Computed values

With RPBE//rev-vdW-DF2, we obtain for CH3CHC(O)CHCCHCHC(ads) → CH3CHC(O)CHC(ads) + CHCHC(ads) on Ru(0001) a forward activation barrier from the adsorbed reactant of 1.04 eV.
Calculations on the etch step Br2(g) → Br (on a further H) + Br (on a further Si), with the surface's Si-Si and Si-H parted, which frees HBr (the first reaction of Br2 near the Si-Si back bond of (*Si)2SiBr2; once the site has reacted with 1 HBr) on H-terminated Si(111) with one H per top-layer Si atom (1.15 nm² cell) with transition-state theory on r2SCAN+rVV10 (remark: this method missed its lab check on barriers; another bond may react more easily) yield a log10 of the reaction rate per free site (s⁻¹) from the gas at 1 Torr and 25 °C of -5.3, a log10 of the reaction rate per free site (s⁻¹) from the gas at 1 Torr and 250 °C of -2.2, a log10 of the reaction rate per free site (s⁻¹) from the gas at 1 Torr and 600 °C of -0.5, a log10 of the surface reaction rate constant in s⁻¹ at 25 °C, from the adsorbed state of -1.0, a log10 of the surface reaction rate constant in s⁻¹ at 250 °C, from the adsorbed state of 4.6 and a log10 of the surface reaction rate constant in s⁻¹ at 600 °C, from the adsorbed state of 7.6.
With DFT-PBEsol, we obtain for the band of the O-H stretch of hydrogen-bonded OH bonded to Si (the higher in wavenumber of 2 such; one mode per cell) at the reacting site after the step O-SiH2I* + H2O → O-SiH2(OH)* + HI (earlier: SiH2I2 binds at O-H and loses I as HI) on α-cristobalite SiO2(101) with 4.9 single silanols per nm² (1.6 nm² cell) (remark: such values missed their lab check in r2SCAN+rVV10; the product may have lower forms) a harmonic vibrational wavenumber ν̃ of 3361 1/cm.
Calculations on Cl substituting for Rh in an off-center position in RhSi (space group Pnma) with LAK + defect scattering theory (remark: not checked against measurements; only the initial slope, as a whole at.% may add far less; may not be converged with the cell's size; may depend on the cell's size) yield a direction-averaged residual resistivity per atomic percent in the dilute limit of 238 μΩ cm per at.%.